Al_Si at the (111) twin boundary of MnP-type NiSi, area per solute atom of 1.14 nm² by DFT-PBEsol (remark: not checked against measurements) -> E_seg at the most stable segregation site, relative to a substitutional site in bulk NiSi (negative if bound) 0.06 eV
non-crystalline In-Zn oxide of metal composition In:Zn = 1:5, Zn atom (bonded to 4 O; 3.52 Å from the defect) at interstitial H (charge -1; as H on metal; nearest metals In at 1.8 Å, Zn at 2.7 Å, In at 2.8 Å, Zn at 2.9 Å and Zn at 2.9 Å) by DFT-r2SCAN (remark: not checked against measurements; a learned potential made the glass; usually not the lowest form at this charge; includes a lasting rearrangement of the glass; without the cell's charged background, about 0.2 eV higher per unit of positive charge; with the core hole its sign may differ) -> initial-state ΔBE(Zn 1s) vs. the Zn mean in the defect-free film -0.08 eV, initial-state ΔBE(Zn 1s) vs. the same atom without the defect -0.04 eV
neutral complex [La(HO2)2(OH)(H2O)3] in water, roughly dodecahedral, singlet, ligand bound by 2 O and 2 OH, protonated at coordinated O ×2; ligand, in any protonation state: peroxide by B3LYP-D4/C-PCM with no outer waters -> shortest lanthanum–ligand oxygen bond distance 2.414 Å, longest La–O ligand donor-atom distance 2.426 Å, shortest bond length from La to the ligand's OH 2.637 Å, longest bond length from La to the ligand's OH 2.647 Å, La–OH distance 2.467 Å, d_min(La–OH2) 2.633 Å
the reaction Mo(C6H6)2* → Mo(C6H6)* + C6H6* on Si-terminated tetragonal MoSi2(112) precovered with 19.4 Mo per nm², 1.65 nm² cell by harmonic transition-state theory on RPBE//rev-vdW-DF2 (remark: the surface itself rearranges; an adsorbed state may be short-lived; the barrier may be far too high, as the path may not begin at the reactant's lowest pose; only an estimate, as no saddle converged; may be too fast, as any rise to the separated fragments isn't counted) -> log10(k_f/s⁻¹) at 200 °C -6.4, log10(k_f/s⁻¹) at 300 °C -3.1, log10(k_f/s⁻¹) at 400 °C -0.7
HCOOH adsorbed on fluorinated rutile TiO2(110), with 5.2 terminal F and 5.2 bridging F per nm², coverage 0.87 per nm², intact by HSE06-D3//r²SCAN+rVV10 (remark: not checked against measurements; depends on the slab's thickness; the surface is metastable, as it has a lower form) -> binding energy to the surface (negative if bound) -0.31 eV
clean m-HfO2(-111), surface Hf atom (bonded to 6 O, and to N of the adsorbate; 0.8 Å below the adsorbate-free surface's top heavy atom; one of 2 alike) beside intact adsorbed ZrCp(NMe2)3, at a coverage of 0.76/nm² by r²SCAN ΔSCF on r²SCAN+rVV10 geometries (remark: its lab check passed, but had no case like this; less sure for a transition metal in a compound) -> binding energy offset of the hafnium 4f7/2 photoemission peak from the substrate's own peak -0.23 eV, initial-state Hf 4f7/2 chemical shift referenced to the substrate signal -0.22 eV, Hf 4f7/2 XPS shift due to final-state effects, measured from the substrate's own peak -0.01 eV
ligand-exchange intermediate for TaHCl4(g) + BH3(g) → TaH2Cl3(g) + BH2Cl(g), S = 0, new bonds formed and old bonds not yet broken by PBE0-D3(BJ)//ωB97X-D3(BJ) (remark: not checked against measurements) -> enthalpy minus the summed enthalpies of the isolated reactants, all at 298 K -96.4 kJ mol⁻¹
alpha-quartz silica, Zr replacing Si neighboring interstitial Li, overall spin moment 0 μB when the defect charge is +1, 1 μB when it is 0 by HISS -> mass-weighted lattice relaxation ΔQ between the +1 and 0 charge states 2.97 amu^½ Å, maximum displacement of any atom between the q = +1 and q = 0 geometries 0.25 Å